Computed values

revPBE gives the (11-20) surface plane of GeSeSn2Te2 [P3m1] (6.4 Å slab) an electron affinity (EA) of 4.00 eV.
DFT (LDA) gives a sheet of 14H-cadmium(II) iodide [P3m1] (thickness of 3 layers) an electron affinity (EA) of 4.29 eV.
PBE+D3(BJ) gives a Pb_{Al} center (site 8 of 8) in ordered AlSe0.875S0.125 [Cm] (sublattice concentration 1/16) a length of lattice vector a of 33.13 Å, a unit cell dimension b of 3.716 Å, a lattice parameter c of 6.467 Å, an avg. dopant–NN distance (4 neighbors) of 2.781 Å and a lattice volume change on a per-atom basis of 1.231 %.
HSE03 predicts that a sheet of CdCl2-type cobalt(II) chloride [R-3m] (thickness of 3 layers) has an IP of 8.10 eV.
EAM (force field) predicts that AuPt3 [Pm-3m] has a bulk elastic modulus of 173 GPa.
DFT-PBEsol gives the (11-20) surface plane of CNNbTa [R3m] (9.4 Å slab) a specific surface energy of 2.96 J/m².
DFT (LDA) gives a N_{C} center (site 2 of 6) in C2SiZr [P3m1] (sublattice concentration 1/24) a calculated widest gap in the density of states around EF of 0.786 eV and a calculated HOMO-LUMO gap of 0.000 eV.
rev-vdW-DF2 predicts that Ta2Se3S [P3m1] has a DOS within ~0.4 eV of EF of 0.490 states/eV per atom.
DFT-PBEsol gives Co2GeNi2Si3 [Pm] a formation energy of -0.55 eV per atom.
DFT (LDA) gives the (11-20) surface plane of CHfNW [P3m1] (4.5 Å slab) (remark: doubtful: it includes the strain energy of another functional's geometry) a specific surface energy of 3.45 J/m².
PW91 predicts that the (1 0 0) surface plane of La2NiS4 [I4/mmm] (9.4 Å slab) (remark: doubtful: it includes the strain energy of another functional's geometry) has a specific surface energy of 0.48 J/m².
DFT (LDA) predicts that a Hg_{In} center (site 2 of 2) in GaIn2P3 [P3m1] (sublattice concentration 1/8) has a length of lattice vector a of 4.003 Å, a lattice parameter c of 9.929 Å, an avg. dopant–NN distance (4 neighbors) of 2.483 Å and a lattice volume change on a per-atom basis of -0.437 %.
DFT-PBEsol predicts that the (1 0 0) surface plane of Ge2NiPd [Pmn21] (5.3 Å slab) has a work function of 4.46 eV.
EAM (force field) gives the (111) surface of L12 PdAu3 [Pm-3m] (9.5 Å film) a specific surface energy of 1.05 J/m².
DFT-PBE gives the (11-20) surface of HfTaC2 [R-3m] (6.4 Å film) (remark: doubtful: it includes the strain energy of another functional's geometry) a specific surface energy of 3.57 J/m².
DFT-HSE06 gives a V_{Se}⁰ center (site 1 of 4) in ordered W0.25Mo0.75Se2 [Pmm2] (periodic cell with 24 atoms) a calculated widest gap in the density of states around EF of 0.645 eV and a calculated HOMO-LUMO gap of 0.645 eV.